Calculated properties

3R-TaS<sub>2</sub> (R3m configuration 1 prior to optimization) was studied in r2SCAN+rVV10 (remark: doubtful: it includes the strain energy of another functional's geometry), where its ΔE relative to 2H equals -0.54 meV/atom.
Within SCAN, WS<sub>2</sub> (Pa-3, #205) (remark: doubtful: it includes the strain energy of another functional's geometry) is found to have a ΔE relative to 2H of 725.9 meV/atom.
Within DFT-LDA, 1T-TaSe<sub>2</sub> (remark: doubtful: it includes the strain energy of another functional's geometry) is found to have a ΔE relative to 2H of 10.28 meV/atom.
ReTe<sub>2</sub> (Pa-3, #205) was studied in revPBE (remark: doubtful: it includes the strain energy of another functional's geometry), where its ΔE relative to 2H equals 72.08 meV/atom.
Within WC, 1T-WTe<sub>2</sub> (P-3m1, #164) (remark: doubtful: it includes the strain energy of another functional's geometry) is found to have a ΔE relative to 2H of 196.9 meV/atom.